DFT results

| crystal | system | functional | remark | smallest principal component of the static permittivity tensor | intermediate principal value of the static permittivity tensor | largest principal static dielectric constant |
|---|---|---|---|---|---|---|
| anatase-type TiO$_{2}$ doped with 2 Ti-site Ta and 2 O-site N per 8 formula units | lowest arrangement found, stress-free, space group P2221, the ideal anatase cell's axes a ≤ b, single domain at 0 K and fixed strain | r2SCAN+rVV10 with PBEsol's Born charges and ε∞ | this method missed its lab check | 26.8 | 57.1 | 61.7 |
| BaTiO$_{3}$ (perovskite, 8 f.u. cell, 3 Zr in place of Ti) | one quasi-random cell, stress-free, space group Cm, pseudocubic axes a ≤ b ≤ c, single domain at 0 K and fixed strain | r2SCAN+rVV10 with PBEsol's Born charges and ε∞ | this method missed its lab check; the cell is polar, so this may be a frozen ferroelectric's response | 41.3 | 50.3 | 52.2 |
| rock-salt MgO with 4 Be for Mg in 16 formula units | one quasi-random cell, (001) film clamped to the lattice of TiN, space group P1, pseudocubic axes a ≤ b, single domain at 0 K and fixed strain | LDA | the same calculation in r2SCAN+rVV10 missed its lab check; r2SCAN+rVV10 misses the rise in permittivity seen in real (Be,Mg)O films | 8.70 | 9.58 | 11.6 |
| TiO$_{2}$ in the rutile structure with 4 Ta in place of Ti and 1 vacant Ti site for every 12 formula units | lowest arrangement found, stress-free, space group P1, the ideal rutile cell's axes a ≤ b, single domain at 0 K and fixed strain | PBEsol | the same calculation in r2SCAN+rVV10 missed its lab check; the rutile cell can't hold a distortion that may lower it; a very soft mode makes the permittivity uncertain along one axis; functionals disagree on whether it's polar; the cell is polar, so this may be a frozen ferroelectric's response; undoped rutile TiO2 comes out much too soft | 105 | 293 | 730 |
| anatase-type TiO$_{2}$ doped with 2 Ti-site La and 2 O-site Cl per 8 formula units | lowest arrangement found, stress-free, space group P-1, the ideal anatase cell's axes a ≤ b, single domain at 0 K and fixed strain | r2SCAN+rVV10 with PBEsol's Born charges and ε∞ | this method missed its lab check; the anatase cell is probably only metastable; the anatase cell is partly reconstructed | 12.6 | 16.8 | 28.5 |
| Er-doped rutile TiO$_{2}$ with 2 Er replacing Ti and 1 O vacancy per 12 formula units | lowest arrangement found, stress-free, space group P1, the ideal rutile cell's axes a ≤ b, single domain at 0 K and fixed strain | LDA | the same calculation in r2SCAN+rVV10 missed its lab check; the rutile cell can't hold a distortion that may lower it; functionals disagree on whether it's polar; the cell is polar, so this may be a frozen ferroelectric's response; undoped rutile TiO2 comes out much too soft | 25.0 | 56.2 | 84.5 |
| SrTiO$_{3}$ (perovskite, 8 f.u. cell, 3 Sn in place of Ti) | one quasi-random cell, stress-free, space group P1, pseudocubic axes a ≤ b ≤ c, single domain at 0 K and fixed strain | LDA | the same calculation in r2SCAN+rVV10 missed its lab check; a very soft mode makes the permittivity uncertain along one axis; functionals disagree over twofold along one direction; functionals disagree on how polar it is; the cell is polar, so this may be a frozen ferroelectric's response; omits the quantum motion that keeps real SrTiO3 non-polar | 83.4 | 209 | 248 |
| SrTiO$_{3}$ (perovskite, 4 f.u. cell, 3 Ba in place of Sr) | lowest arrangement found, (110) film at -2% biaxial strain, space group Pmm2, pseudocubic axes a ≤ b, single domain at 0 K and fixed strain | LDA | the same calculation in r2SCAN+rVV10 missed its lab check; for one orientation of the dopants; the cell is polar, so this may be a frozen ferroelectric's response; omits the quantum motion that keeps real SrTiO3 non-polar | 87.9 | 101 | 113 |
| (La, Al) co-substituted perovskite CaTiO$_{3}$ (2 La on Ca sites and 2 Al on Ti sites per 8 formula units) | one quasi-random cell, stress-free, space group P1, pseudocubic axes a ≤ b ≤ c, single domain at 0 K and fixed strain | LDA | the same calculation in r2SCAN+rVV10 missed its lab check; the perovskite cell's tilts and polarity may come from its cation order; the cell is polar, so this may be a frozen ferroelectric's response; r2SCAN+rVV10 overestimates undoped CaTiO3's permittivity | 66.2 | 72.4 | 87.7 |
| In/Ta-substituted SrTiO$_{3}$ in the perovskite structure (1 Ti-site In and 1 Ti-site Ta per 8 f.u.) | lowest arrangement found, stress-free, space group P1, pseudocubic axes a ≤ b ≤ c, single domain at 0 K and fixed strain | PBEsol | the same calculation in r2SCAN+rVV10 missed its lab check; a very soft mode makes the permittivity uncertain along one axis; functionals give different space groups; the cell is polar, so this may be a frozen ferroelectric's response; omits the quantum motion that keeps real SrTiO3 non-polar | 55.3 | 147 | 265 |
| (La, Al) co-substituted perovskite SrTiO$_{3}$ (1 La on Sr sites and 1 Al on Ti sites per 4 formula units) | lowest arrangement found, (001) film clamped to the lattice of SrRuO3, space group P1, pseudocubic axes a ≤ b, single domain at 0 K and fixed strain | r2SCAN+rVV10 with PBEsol's Born charges and ε∞ | this method missed its lab check; for one orientation of the dopants; the cell is polar, so this may be a frozen ferroelectric's response; omits the quantum motion that keeps real SrTiO3 non-polar | 55.9 | 167 | 333 |
| anatase TiO2 with 2 La for Ti and 1 W for Ti in 8 formula units | lowest arrangement found, stress-free, space group P1, the ideal anatase cell's axes a ≤ b, single domain at 0 K and fixed strain | r2SCAN+rVV10 with PBEsol's Born charges and ε∞ | this method missed its lab check; the anatase cell is probably only metastable; the anatase cell is partly reconstructed | 15.7 | 26.4 | 42.0 |
| perovskite BaTiO3 with 1 Y for Ti and 1 F for O in 8 formula units | lowest arrangement found, stress-free, space group P1, pseudocubic axes a ≤ b ≤ c, single domain at 0 K and fixed strain | PBEsol | the same calculation in r2SCAN+rVV10 missed its lab check; the cell is polar, so this may be a frozen ferroelectric's response | 30.6 | 32.0 | 40.4 |
| SrTiO$_{3}$ (perovskite, 8 f.u. cell, 1 Cd in place of Sr) | stress-free, space group C2, pseudocubic axes a ≤ b ≤ c, single domain at 0 K and fixed strain | PBEsol | the same calculation in r2SCAN+rVV10 missed its lab check; a very soft mode makes the permittivity uncertain along one axis; functionals disagree on whether it's polar; the cell is polar, so this may be a frozen ferroelectric's response; omits the quantum motion that keeps real SrTiO3 non-polar | 130 | 239 | 620 |
| SrTiO$_{3}$ (perovskite, 8 f.u. cell, 1 Zr in place of Ti) | stress-free, space group R3, pseudocubic axes a ≤ b ≤ c, single domain at 0 K and fixed strain | r2SCAN+rVV10 with PBEsol's Born charges and ε∞ | this method missed its lab check; the cell is polar, so this may be a frozen ferroelectric's response; omits the quantum motion that keeps real SrTiO3 non-polar | 75.7 | 110 | 110 |
| Ruddlesden-Popper phase Sr$_{3}$Zr$_{2}$O$_{7}$ | (001) film at 0% biaxial strain, space group Cmc21, the ideal Ruddlesden-Popper cell's axes a ≤ b, single domain at 0 K and fixed strain | r2SCAN+rVV10 with PBEsol's Born charges and ε∞ | not checked against measurements | 18.2 | 26.9 | 34.9 |
| Pb-doped rutile TiO$_{2}$ with 1 Pb replacing Ti and 1 O vacancy per 16 formula units | lowest arrangement found, stress-free, space group Cm, the ideal rutile cell's axes a ≤ b, single domain at 0 K and fixed strain | PBEsol | the same calculation in r2SCAN+rVV10 missed its lab check; the rutile cell is partly reconstructed; the rutile cell can't hold a distortion that may lower it; the cell is polar, so this may be a frozen ferroelectric's response; undoped rutile TiO2 comes out much too soft | 54.2 | 135 | 229 |
| rutile TiO2 with 2 Al for Ti and 2 Ta for Ti in 8 formula units | lowest arrangement found, stress-free, space group Imma, the ideal rutile cell's axes a ≤ b, single domain at 0 K and fixed strain | r2SCAN+rVV10 with PBEsol's Born charges and ε∞ | this method missed its lab check; undoped rutile TiO2 comes out much too soft | 31.4 | 71.5 | 89.5 |
| rutile-type TiO$_{2}$–HfO$_{2}$ superlattice with (001) interfaces | 1 and 1 cation planes in turn, stress-free, space group Cmm2, the ideal rutile cell's axes a ≤ b, single domain at 0 K and fixed strain | LDA | the same calculation in r2SCAN+rVV10 missed its lab check; the cell is polar, so this may be a frozen ferroelectric's response; undoped rutile TiO2 comes out much too soft | 33.2 | 36.4 | 38.8 |
| rutile cell of 16 TiO$_{2}$ formula units in which 1 La and 1 Ta occupy Ti sites | lowest arrangement found, stress-free, space group P1, the ideal rutile cell's axes a ≤ b, single domain at 0 K and fixed strain | PBEsol | the same calculation in r2SCAN+rVV10 missed its lab check; the rutile cell is partly reconstructed; the rutile cell can't hold a distortion that may lower it; the cell is polar, so this may be a frozen ferroelectric's response; undoped rutile TiO2 comes out much too soft | 56.5 | 174 | 201 |
| a (100) superlattice of rutile TiO2 and HfO2 | 5 and 1 cation planes in turn, stress-free, space group P2, the ideal rutile cell's axes, single domain at 0 K and fixed strain | PBEsol | the same calculation in r2SCAN+rVV10 missed its lab check; the rutile cell can't hold a distortion that may lower it; functionals disagree on whether it's polar; the cell is polar, so this may be a frozen ferroelectric's response; undoped rutile TiO2 comes out much too soft | 88.8 | 111 | 129 |
| rutile-type TiO$_{2}$ with 2 substitutional In on the Ti sublattice and 2 interstitial Li per 8-formula-unit cell | lowest arrangement found, stress-free, space group C2, the ideal rutile cell's axes a ≤ b, single domain at 0 K and fixed strain | LDA | the same calculation in r2SCAN+rVV10 missed its lab check; the cell is polar, so this may be a frozen ferroelectric's response; undoped rutile TiO2 comes out much too soft | 19.7 | 59.5 | 72.2 |
| rutile TiO2 with 1 Zn for Ti and 2 interstitial H in 8 formula units | lowest arrangement found, stress-free, space group Cm, the ideal rutile cell's axes a ≤ b, single domain at 0 K and fixed strain | LDA | the same calculation in r2SCAN+rVV10 missed its lab check; undoped rutile TiO2 comes out much too soft | 46.6 | 48.2 | 82.9 |
| CaZrO$_{3}$ perovskite | (111) film at 0% biaxial strain, space group P21/c, pseudocubic axes a ≤ b ≤ c, single domain at 0 K and fixed strain | r2SCAN+rVV10 with PBEsol's Born charges and ε∞ | not checked against measurements | 30.7 | 32.6 | 53.4 |